Calculated properties

formula; space group; theory; energy of formation [eV/atom]
rhombohedral ZrNb3WC5; R3m; PBE; -0.5